First-principles data

At the TASK level, interstitial oxygen near the interface between amorphous HfO2 and the underlying amorphous SiO2 (amorphous SiO2 layer, 4.0 Å away from interface 1, bonded to 2 oxygen when the charge is +2 and to 3 hafnium when it is -2) (remark: one site in one model; a metastable level in HSE06; the defect moves or rebonds away from this site; its depth differs with its charge; the same calculation in HSE06 missed its lab check) shows an ε(0/-1) − E_VBM, a-HfO2 of 0.97 eV. At the HSE06 level, O-vacancy defect near the interface of an amorphous HfO2 film on amorphous Al2O3 (a-HfO2 side, 3.0 Å from interface 1, site with 3 Hf nearest neighbors) (remark: one site in one model; not converged with the cell's size; a lower structure may be missing; this method missed its lab check) shows an ε(+2/0) − E_VBM, a-HfO2 of 4.04 eV, a thermodynamic transition level (+2/0), energy below the conduction band minimum of amorphous HfO2 of 1.51 eV, an ε(+2/0) − E_VBM, a-Al2O3 of 4.20 eV and a thermodynamic transition level (+2/0), energy below the conduction band minimum of amorphous Al2O3 of 1.23 eV.